## chalcopyrite CuGaTe2, Sb at the Ga position, 1 out of 10
HSE06 results
remark: doubtful: the step to a band edge, which was taken from another method's bands, may not hold here
computed max. energy gap near EF: 1.278 eV
computed energy separation between the highest filled and lowest empty states: 1.278 eV
lab value: undoped CuGaTe2 (chalcopyrite, I-42d): band gap = 1.23 eV

## TiCo2Se3 (P21/m), freestanding sheet, 2-layer slab
HSE06 results
net magnetic moment μ: 0.7 μB per atom

## CuAu-type NbIr
v2-sregTM results
density of states N(E) averaged over approximately EF ± 0.4 eV: 0.826 states/eV per atom

## (010) In3Ga2P2As3 surface (Cm), t_film = 6.2 Å
LDA results
computed band-gap energy: 0.5 eV

## YGa3Al2 (P-3m1), neutral vacant Ga site (10-fold site), 36 atoms per supercell, pure elements as reference
PBEsol results
remark: doubtful
E_form: 1.6 eV

## Mg3RhCu2In3 (P-62m), (10-10) surface, 6.6 Å film
SOGGA results
density of states N(E) averaged over approximately EF ± 0.2 eV: 0.431 states/eV per atom

## ScIn3Al4N8 (P3m1), Pb at the In position (site 3 of 3), 1 out of 9
PBEsol results
substitution energy: 2.2 eV

## MnAl2Ge, (001) slab, about 8 Å thick, orientation given in the ordered crystal's axes, with indium in place of the outermost aluminum
PBEsol results
density of states N(E) averaged over approximately EF ± 0.2 eV: 0.709 states/eV per atom
spin polarization around the Fermi energy: -60.62 %
largest local spin magnetic moment μ_spin: 2.318 μ_B

## PtNi3Si4 (P21/m), Sn substituting for Si (next to 6 Ni and 2 Si), 1 in 16
SevenNet-l3i5 (machine-learned potential) results
substitution energy: 0.9 eV

## LiZrMn2Se6 (P-3m1), neutral Zr self-interstitial, 30 atoms per supercell, pure elements as reference
rVV10 results
E_form: -2.0 eV

## MgTl2SiTe4 (I-42m), (100) surface, 8.3 Å film
HISS results
EA: 4.6 eV

## rock salt NbC, Fe at the Nb position, 1 out of 27
r²SCAN results
remark: doubtful
substitution energy: 2.9 eV

## (001) CrRh2 surface (I41/amd), t_film = 11.3 Å
PBEsol results
mean NN distance: 2.598 Å
film thickness measured between the outermost atomic centers: 9.413 Å
shortest nearest-neighbor distance: 2.583 Å

## CuAl5 (P4/mmm)
HSE06 results
remark: doubtful: it includes the strain energy of another functional's geometry
formation energy: -0.1 eV/atom

## Sc2InN, (10-10) slab, about 14 Å thick, orientation given in the ordered crystal's axes, with aluminum in place of the outermost indium
HISS results
workfunction: 3.4 eV

## (010) Mg2Zn3SSe4 surface (Cm), t_film = 6.0 Å
PBEsol results
ionization potential: 5.8 eV

## Hf2Ti2Al3 (Cmmm)
r²SCAN results
lattice parameter along the a axis: 5.250 Å
b-axis lattice constant: 9.086 Å
cell length c: 5.156 Å

## GeCu2O4 (Fddd), W substituting for Cu, 1 in 8
PBEsol results
substitution energy: -2.5 eV

## Sc4Ag2InAl (R-3m), (10-10) surface, 7.0 Å film
EV93 results
density of states N(E) averaged over approximately EF ± 0.2 eV: 1.028 states/eV per atom

## (110) ScPt2Zn surface (P4/mmm), t_film = 7.0 Å
PBEsol results
workfunction: 4.5 eV

## Fe6Co4PdNi (P2/m), neutral Pd-on-Co antisite defect (site 1 of 2), supercell size: 24 atoms
PBEsol results
mean outward relaxation of the nearest neighbours around the defect: 0.039 Å
largest displacement of a host atom: 0.103 Å

## (110) Ta8Ir surface (I4/mmm), t_film = 6.8 Å
HSE12s results
remark: doubtful: it includes the strain energy of another functional's geometry
surface energy γ: 3.0 J/m^2

## La3Au2Ag3 (P-62m)
HSEsol results
density of states N(E) averaged over approximately EF ± 0.4 eV: 0.612 states/eV per atom

## (10-11) EuCd2Sb2 surface (P-3m1), t_film = 10.7 Å
LDA results
remark: doubtful: it includes the strain energy of another functional's geometry
surface energy γ: 0.4 J/m^2